First-principles data

NaSbS2 (sodium antimony disulfide) (space group R-3m, rhombohedral) was studied in r2SCAN, of the electrons alone, at long wavelengths, where its birefringence equals 0.957 and its n equals 2.955.
Ba1 Cd2 P2 (space group P-3m1, trigonal) was studied in r2SCAN, over all directions, where its effective mass of electrons equals 0.19 m_e.
Within r2SCAN+rVV10, Ag1 Cd1 Hg1 In1 S4 (space group Pc, monoclinic) is found to have a crystallographic density Dx of 5.56 g/cm³, an E_compound − E_competing phases of 18 meV atom⁻¹ and a cohesive energy (E_coh) of 3.05 eV per atom.
Within r2SCAN, of the electrons alone, at long wavelengths, Sr3SiO (space group Pnma) is found to have a birefringence of 0.017 and a n of 3.325.
Within r2SCAN+rVV10, the (001) surface of VO(PO4) (space group P4/n) is found to have a surface energy γ of 0.30 J/m2.
Within r²SCAN, C1 Mo2 Pr1 Si2 (space group P4/mmm, tetragonal) is found to have a crystallographic density Dx of 6.86 g/cm³, an E_compound − E_competing phases of -3 meV atom⁻¹ and a density of states at the Fermi level of 0.46 per eV per atom.
Within r²SCAN, B6 Be12 Si1 (space group Pmm2, orthorhombic) is found to have a smallest eigenvalue of the plasma frequency tensor of 3.91 eV, an intermediate principal plasma energy normalized to the largest of 0.97, a total solar absorptance of a smooth, flat surface of 45 %, a T_vis (daylight, 10 nm thick film) of 84 %, a −ε1/ε2 at 633 nm of 1.16 and a reflectance at 633 nm of 56 %.
Within r2SCAN+rVV10, Bi9 K23 O24 (space group Cm, monoclinic) is found to have a shear elastic modulus of 17 GPa and a Young's modulus E of 43 GPa.
Within r2SCANh, Cs2 Ge1 Pb1 (space group P-42c, tetragonal) is found to have a theoretical minimum direct band gap of 1.57 eV, a theoretical band gap with SOC of 1.41 eV, a crystallographic density Dx of 4.93 g/cm³ and an E_compound − E_competing phases of 11 meV atom⁻¹.
Within r²SCAN, MgMoO4 (magnesium molybdate) (space group R-3c, rhombohedral) is found to have a shear elastic modulus of 33 GPa and a Young's modulus E of 87 GPa.
VWReS6 (space group P63/m) was studied in r2SCAN+rVV10, where its shear elastic modulus equals 33 GPa and its Young's modulus E equals 82 GPa.
Os3 Ru1 Ti4 (space group R-3m, rhombohedral) was studied in r²SCAN, where its V/N equals 14.6 Å^3/atom.